Simulation summary

When RhPdCuGa [F-43m] is calculated with r²SCAN, the colour CIELAB (L*) is 79, the colour CIELAB (a*) is -1, the colour CIELAB (b*) is 2 and the colour CIELAB (C*) is 2. When BaSrPd$_2$In$_4$ [#38] is calculated with r²SCAN, the colour CIELAB (L*) is 77, the colour CIELAB (a*) is -1, the colour CIELAB (b*) is -1 and the colour CIELAB (C*) is 1. When Rb$_3$Y$_2$ZrS$_6$ [#12] is calculated with r²SCAN+rVV10, the colour CIELAB (L*) is 47, the colour CIELAB (a*) is 0.00, the colour CIELAB (b*) is -6 and the colour CIELAB (C*) is 6. When Tl$_8$Pb [#139] is calculated with r²SCAN, the colour CIELAB (L*) is 88, the colour CIELAB (a*) is 1, the colour CIELAB (b*) is -3 and the colour CIELAB (C*) is 3. We ran r²SCAN on Sc$_2$Mg$_2$Tc [#139] and found that its colour CIELAB (L*) is 79, its colour CIELAB (a*) is 1, its colour CIELAB (b*) is 3 and its colour CIELAB (C*) is 3. When CaAg$_3$Zn [#107] is calculated with r²SCAN, the colour CIELAB (L*) is 92, the colour CIELAB (a*) is -1, the colour CIELAB (b*) is 2 and the colour CIELAB (C*) is 2. We ran r²SCAN on Y$_3$Rh$_4$Sn$_4$ [#71] and found that its colour CIELAB (L*) is 74, its colour CIELAB (a*) is 1, its colour CIELAB (b*) is 8 and its colour CIELAB (C*) is 8. When TiMn$_2$B$_2$ [#139] is calculated with r²SCAN, the colour CIELAB (L*) is 80, the colour CIELAB (a*) is -2, the colour CIELAB (b*) is 0.00 and the colour CIELAB (C*) is 2. When Y$_2$ScRu [#44] is calculated with r²SCAN, the colour CIELAB (L*) is 75, the colour CIELAB (a*) is -2, the colour CIELAB (b*) is 1 and the colour CIELAB (C*) is 2. When ThPtGa [#189] is calculated with r²SCAN, the colour CIELAB (L*) is 79, the colour CIELAB (a*) is 1, the colour CIELAB (b*) is 4 and the colour CIELAB (C*) is 4. When Y$_8$P$_3$OSe$_4$ [#166] is calculated with r²SCAN, the colour CIELAB (L*) is 49, the colour CIELAB (a*) is 25, the colour CIELAB (b*) is -5 and the colour CIELAB (C*) is 26. We ran r²SCAN on ZrIr [#11] and found that its colour CIELAB (L*) is 77, its colour CIELAB (a*) is 3, its colour CIELAB (b*) is 1 and its colour CIELAB (C*) is 3. We ran r²SCAN on Cu3Ag [P21/m] and found that its colour CIELAB (L*) is 86, its colour CIELAB (a*) is 1, its colour CIELAB (b*) is 7 and its colour CIELAB (C*) is 7. When ScO [#166] is calculated with r²SCAN, the colour CIELAB (L*) is 72, the colour CIELAB (a*) is 0.00, the colour CIELAB (b*) is 4 and the colour CIELAB (C*) is 4. We ran r²SCAN on Ni$_7$Si$_8$ [#10] and found that its colour CIELAB (L*) is 76, its colour CIELAB (a*) is -1, its colour CIELAB (b*) is 2 and its colour CIELAB (C*) is 2. When LaAg2Ga2 [I4/mmm] is calculated with r²SCAN, the colour CIELAB (L*) is 78, the colour CIELAB (a*) is -1, the colour CIELAB (b*) is 6 and the colour CIELAB (C*) is 6. We ran r²SCAN on TiFe3C [Pm-3m] and found that its colour CIELAB (L*) is 78, its colour CIELAB (a*) is 0.00, its colour CIELAB (b*) is -2 and its colour CIELAB (C*) is 2. When Y5AuZn4 [P4/mmm] is calculated with r²SCAN, the colour CIELAB (L*) is 75, the colour CIELAB (a*) is 0.00, the colour CIELAB (b*) is 1 and the colour CIELAB (C*) is 2. We ran r²SCAN on Li$_3$La$_3$InSi$_2$ [#189] and found that its colour CIELAB (L*) is 78, its colour CIELAB (a*) is -3, its colour CIELAB (b*) is -1 and its colour CIELAB (C*) is 3. We ran r²SCAN on ScRhSi$_2$ [#62] and found that its colour CIELAB (L*) is 77, its colour CIELAB (a*) is -3, its colour CIELAB (b*) is -1 and its colour CIELAB (C*) is 3. When ScZrFeNi [#99] is calculated with r²SCAN, the colour CIELAB (L*) is 75, the colour CIELAB (a*) is 2, the colour CIELAB (b*) is 2 and the colour CIELAB (C*) is 3. When Y$_4$PtAsS$_2$ [#10] is calculated with r²SCAN, the colour CIELAB (L*) is 61, the colour CIELAB (a*) is -10, the colour CIELAB (b*) is -2 and the colour CIELAB (C*) is 10. We ran r²SCAN on Dy$_5$Tl$_3$ [#140] and found that its colour CIELAB (L*) is 71, its colour CIELAB (a*) is 10, its colour CIELAB (b*) is 12 and its colour CIELAB (C*) is 15. We ran r²SCAN on Mg2Rh3Bi [P-3m1] and found that its colour CIELAB (L*) is 79, its colour CIELAB (a*) is -3, its colour CIELAB (b*) is 6 and its colour CIELAB (C*) is 6. When Ta7B4C4 [Immm] is calculated with r²SCAN, the colour CIELAB (L*) is 79, the colour CIELAB (a*) is -2, the colour CIELAB (b*) is 0.00 and the colour CIELAB (C*) is 2. When HfIrCu [#63] is calculated with r²SCAN, the colour CIELAB (L*) is 78, the colour CIELAB (a*) is 3, the colour CIELAB (b*) is 7 and the colour CIELAB (C*) is 7. We ran r²SCAN on LaSbP$_2$ [#8] and found that its colour CIELAB (L*) is 73, its colour CIELAB (a*) is 0.00, its colour CIELAB (b*) is -4 and its colour CIELAB (C*) is 4. When LaSi$_5$ [#12] is calculated with r²SCAN, the colour CIELAB (L*) is 75, the colour CIELAB (a*) is -1, the colour CIELAB (b*) is 0.00 and the colour CIELAB (C*) is 1. We ran r²SCAN on NdB$_2$C$_2$ [#127] and found that its colour CIELAB (L*) is 56, its colour CIELAB (a*) is 9, its colour CIELAB (b*) is 2 and its colour CIELAB (C*) is 9. When C [#191] is calculated with r²SCAN+rVV10, the colour CIELAB (L*) is 55, the colour CIELAB (a*) is 1, the colour CIELAB (b*) is 1 and the colour CIELAB (C*) is 1. When Ag4InGa2 [Cmmm] is calculated with r²SCAN, the colour CIELAB (L*) is 88, the colour CIELAB (a*) is -1, the colour CIELAB (b*) is 0.00 and the colour CIELAB (C*) is 1. We ran r²SCAN on Ca$_3$Ni$_6$Zn$_2$ [#229] and found that its colour CIELAB (L*) is 81, its colour CIELAB (a*) is -2, its colour CIELAB (b*) is 1 and its colour CIELAB (C*) is 2.